First-principles data

At the PBEsol on r2SCAN geometries level, an isolated Co atom dissolved interstitially in a-C:H (H atomic fraction 36%) (charge +1, Fermi level at mid-gap, mean over cells' lowest sites) (remark: not checked against measurements; the glass is a bond-switching model) shows a solution energy (against bulk Co) of 2.62 eV and a solution energy (against a free Co atom) of -3.21 eV.

At the PBEsol on r2SCAN geometries level, a titanium substitutional on silicon (TiSi) in Ni₃Si [Pm3̄m, No. 221] (rich limits set by the pure elements or spontaneous vacancies, ignoring other compounds) (remark: not checked against measurements) shows a solution energy (Ni-rich, Ti from bulk Ti) of -1.82 eV and a solution energy (Si-rich, Ti from bulk Ti) of 0.30 eV.

According to RPBE on r2SCAN geometries, an yttrium substitutional on zirconium (YZr) in ZrC [Fm3̄m, No. 225] (remark: not checked against measurements) has a solution energy (against bulk Y and bulk Zr) of 1.77 eV.

According to PBEsol on r2SCAN geometries, Rh on O's site in IrO2 [P42/mnm] (remark: not checked against measurements) has a solution energy (against bulk Rh and O2) of 6.52 eV.

According to HSE06 on r2SCAN geometries, an extra Bi atom in porous organosilicate glass (SiCOH) with two methyl groups to three Si (charge +1, Fermi level at mid-gap, mean over cells' lowest sites) (remark: not checked against measurements; the glass is a bond-switching model) has a solution energy (against a free Bi atom) of 0.51 eV.

At the RPBE on r2SCAN geometries level, an osmium substitutional on aluminum (OsAl) in Al₃Sc [Pm3̄m, No. 221] (rich limits set by the pure elements or spontaneous vacancies, ignoring other compounds) (remark: not checked against measurements) shows a solution energy (Al-rich, Os from bulk Os) of -0.14 eV and a solution energy (Sc-rich, Os from bulk Os) of -0.72 eV.

According to PBEsol on r2SCAN geometries, silicon on a lattice site (SiW) in W [Pm3̄n, No. 223] (the lowest of the inequivalent sites) (remark: not checked against measurements) has a solution energy (against bulk Si) of -0.05 eV.

At the r2SCAN level, an added Rh atom in a-Zn₂SiO₄ (charge +1, Fermi level at mid-gap, mean over cells' lowest sites) (remark: not checked against measurements; a learned potential made the glass) shows a solution energy (against bulk Rh) of 1.63 eV and a solution energy (against a free Rh atom) of -3.77 eV.

At the r2SCAN on r2SCAN+rVV10 geometries level, one Kr atom in organosilica glass (SiCOH) with equimolar CH3 and Si (model composition Si₂₂C₂₂O₃₃H₆₆) (at one cell's lowest site, centred 2.41 Å from the nearest atom of the undisturbed glass, closest contact Kr to H 2.82 Å) (remark: not checked against measurements; the glass is a bond-switching model) shows a solution energy (from the free gas, negative if bound) of 0.06 eV.

At the r2SCAN level, a bismuth substitutional on niobium (BiNb) in NbAl₃ [I4/mmm, No. 139] (remark: not checked against measurements) shows a solution energy (against bulk Bi and bulk Nb) of 6.29 eV.

At the r2SCAN level, an extra La atom in amorphous SiOₓ with x = 1.75 (charge +2, Fermi level at mid-gap, mean over cells' lowest sites) (remark: not checked against measurements; the glass is a bond-switching model) shows a solution energy (against bulk La) of 0.69 eV and a solution energy (against a free La atom) of -3.24 eV.

At the RPBE on r2SCAN geometries level, an added Ga atom in a-W₃₆Si₁₄N₅₀ (relaxed from the largest voids, mean over sites) (remark: not checked against measurements; a learned potential made the glass; the glass settled further at some sites) shows a solution energy (against bulk Ga) of 0.88 eV.

According to PBEsol on r2SCAN geometries, an extra Ag atom in hydrogenated amorphous silicon carbonitride (SiCN:H) with 39% H (charge 0, mean over cells' lowest sites) (remark: not checked against measurements; the glass is a bond-switching model) has a solution energy (against bulk Ag) of 2.30 eV and a solution energy (against a free Ag atom) of -0.79 eV.

At the r2SCAN level, Cd on Ti's site in Ti2AlC [P63/mmc] (remark: not checked against measurements) shows a solution energy (against bulk Cd and bulk Ti) of 3.64 eV.

At the r2SCAN level, interstitial Zn in NbSi2 [P6222] (remark: not checked against measurements) shows a solution energy (against bulk Zn) of 3.24 eV.

At the r2SCAN level, hafnium on a lattice site (HfTa) in Ta [Im3̄m, No. 229] (remark: not checked against measurements) shows a solution energy (against bulk Hf) of 0.45 eV.

At the PBEsol on r2SCAN geometries level, Nb on Zr's site in ZrB2 [P6/mmm] (rich limits set by the pure elements or spontaneous vacancies, ignoring other compounds) (remark: not checked against measurements; may not be converged with the cell's size) shows a solution energy (Zr-rich, Nb from bulk Nb) of 0.84 eV and a solution energy (B-rich, Nb from bulk Nb) of -2.41 eV.

According to optB86b-vdW on r2SCAN geometries, a silicon substitutional on ruthenium (SiRu) in Ru₂Al₃ [I4/mmm, No. 139] (remark: not checked against measurements; may not be converged with the cell's size) has a solution energy (against bulk Si and bulk Ru) of 2.03 eV.

According to PBEsol on r2SCAN geometries, an indium substitutional on nitrogen (InN) in Ti₂CN [I4₁/amd, No. 141] (an ordered alloy) (remark: not checked against measurements) has a solution energy (against bulk In and N2) of 9.68 eV.

According to PBE0-D3(BJ) on r2SCAN+rVV10 geometries, one HF molecule in amorphous-phase GeSe₂ (at one cell's lowest site, centred 2.66 Å from the nearest atom of the undisturbed glass, closest contact H to Se 2.13 Å) (remark: not checked against measurements; a learned potential made the glass) has a solution energy (from the free gas, negative if bound) of -0.33 eV.

According to DD-PBE0 on r2SCAN geometries, an extra Ti atom in amorphous Al3O3N (charge 0, mean over cells' lowest sites) (remark: not checked against measurements; a learned potential made the glass) has a solution energy (against a free Ti atom) of -2.47 eV.

According to optB86b-vdW on r2SCAN geometries, Sn on C's site in Ta2C [P-3m1] (remark: not checked against measurements) has a solution energy (against bulk Sn and diamond) of 9.13 eV.

According to RPBE on rescaled r2SCAN geometries, Br trapped at a vacancy of Si in VSi2 [P6222] (Br next to 5 V and 9 Si, including the vacancy's formation, Br taken from Br2 gas, removed Si referred to the pure element) (remark: not checked against measurements) has a solution energy (without zero-point energy) of 3.72 eV and a solution energy (with zero-point energy from r2SCAN) of 3.75 eV.

At the r2SCAN on r2SCAN+rVV10 geometries level, one Ar atom in amorphous-phase MgAl₂O₄ (at one cell's lowest site, centred 2.61 Å from the nearest atom of the undisturbed glass, closest contact Ar to O 2.78 Å) (remark: not checked against measurements; a learned potential made the glass) shows a solution energy (from the free gas, negative if bound) of 0.83 eV.

At the r2SCAN level, K on W's site in W2C [P-31m] (remark: not checked against measurements) shows a solution energy (against bulk K and bulk W) of 5.27 eV.

At the PBEsol on rescaled r2SCAN geometries level, interstitial O in V2AlC [P63/mmc] (most stable site, O next to 3 Al and 2 V, O taken from H2O with release of H2) (remark: not checked against measurements) shows a solution energy (without zero-point energy) of -0.54 eV and a solution energy (with zero-point energy from r2SCAN) of -0.75 eV.

According to r2SCAN+rVV10 on rescaled r2SCAN geometries, He trapped at a vacancy of N in ZrN [Fm-3m] (He next to 3 Zr and 3 N, including the vacancy's formation, He taken from He gas, removed N referred to the pure element) (remark: not checked against measurements) has a solution energy (without zero-point energy) of 6.76 eV and a solution energy (with zero-point energy from r2SCAN) of 6.86 eV.

According to optB86b-vdW on r2SCAN geometries, an yttrium substitutional on silicon (YSi) in TiSi₂ [Cmcm, No. 63] (the lowest of the inequivalent sites, rich limits set by the pure elements or spontaneous vacancies, ignoring other compounds) (remark: not checked against measurements) has a solution energy (Ti-rich, Y from bulk Y) of 1.12 eV and a solution energy (Si-rich, Y from bulk Y) of 1.96 eV.

According to PBEsol on rescaled r2SCAN geometries, an interstitial chlorine atom (Clᵢ) in TiAl [P4/mmm, No. 123] (most stable site, Cl next to 1 Al and 4 Ti, host Al displaced off the lattice sites, Cl taken from Cl2 gas) (remark: not checked against measurements; run without spin, though r2SCAN would give the crystal moments) has a solution energy (without zero-point energy) of 1.58 eV and a solution energy (with zero-point energy from r2SCAN) of 1.63 eV.

According to r2SCAN, phosphorus trapped by the zirconium vacancy in ZrSi₂ [Cmcm, No. 63] (P next to 2 Si and 5 Zr, one Si atom moved from its own site to a site of Zr, including the vacancy's formation, P taken from PH3 with release of H2, removed Zr referred to the pure element) (remark: not checked against measurements) has a solution energy (without zero-point energy) of 4.23 eV and a solution energy (with zero-point energy) of 4.05 eV.

At the r2SCAN level, an interstitial rhodium atom (Rhᵢ) in TaC [Fm3̄m, No. 225] (remark: not checked against measurements) shows a solution energy (against bulk Rh) of 8.11 eV.

According to PBEsol on r2SCAN geometries, a sodium substitutional on aluminum (NaAl) in OsAl [Pm3̄m, No. 221] (rich limits set by the pure elements or spontaneous vacancies, ignoring other compounds) (remark: not checked against measurements) has a solution energy (Os-rich, Na from bulk Na) of 4.11 eV and a solution energy (Al-rich, Na from bulk Na) of 4.82 eV.